Calculated properties

A Si atom (bonded to 4 F, and to O of the surface) of intact adsorbed SiF4 on am-Al2O3 with a surface F concentration of 7.2 at./nm² (θ = 0.90 nm⁻²) was studied in r2SCAN+rVV10 (remark: one small patch, and a learned potential made the glass; the surface is metastable, as it has a lower form; at best metastable, as a reacted form is lower; a bond of the surface opens), where its minimum Si–F bond length equals 1.57 angstrom, its d_max(Si–F) equals 1.81 angstrom, its d(Si–O_surf) equals 1.58 angstrom and its height above the topmost non-hydrogen atom of the adsorbate-free surface equals -0.7 angstrom.